Calculated properties

HSE12 predicts that ordered PbSe₀.₇₅Te₀.₂₅ (Pmmm) has a calculated band gap of 0.66 eV.
r²SCAN+SOC predicts that Y₄Al₅Zn (Amm2) (uniaxially strained by +0.5% along [100]) has a calculated band gap of 0.00 eV.
DFT-PBEsol gives Rh2Ni3 (I4/mmm) a calculated band gap of 0.00 eV.
DFT-HSE06 gives BaPbCu₂Se₂F₂ (P4mm) a calculated band gap of 2.04 eV.
HSEsol gives Pt₃HfTeSe₇ (P3m1) (at 1 GPa) a calculated band gap of 0.00 eV.
WC gives Ti2O (P42/mnm) a calculated band gap of 0.00 eV.
HSE06+D3 predicts that zirconium trisulphide (ZrS₃) (P2₁/m) (uniaxially strained by -0.75% along [001]) has a calculated band gap of 1.99 eV. Experimentally, unstrained ZrS3 (monoclinic, P21/m) has an optical gap of 2.17 eV (single crystal, optical transmission).
optB88-vdW gives Cs₄Ag₂PAs (Amm2) a calculated band gap of 1.02 eV.
DFT-PBEsol predicts that CsScZnF₆ (P312) has a calculated band gap of 5.58 eV.
DFT-HSE06 gives a 2D slab of chromium(III) oxide chloride (CrOCl) (uniaxially strained in-plane by +1%, normal to a shortest lattice vector) a calculated band gap of 3.42 eV.
HSE06+D3(BJ) predicts that C₉H₃F₂NO₂S (C2/c) has a calculated band gap of 3.79 eV.
DFT-PBEsol gives La₂YMn₄Sn₄ (Immm) (remark: not the ground state) a calculated band gap of 0.00 eV.